Compound	Symmetry	Method	Result
LiPaU₂S₄	#10	r2SCAN	electric field gradient V_zz at Li 0.02 ×10²¹ V/m²
AmSiBO₅	#144	r2SCAN	average volume per atom 11.1 Å³ per atom